According to r2SCAN, RhPt2MgO6 in Cmmm has an incompressibility of 210 GPa.